- monoclinic In5As2Sb3 (Cm, #8), Si_Sb (site 2 of 3), substitution level 1/9: PBEsol+D3(BJ) calculated E_LUMO − E_HOMO 0.000 eV
- Cu2InAlS2Se2 (P1), Ti substituting for In, 1 in 4: PBEsol calculated E_LUMO − E_HOMO 0.000 eV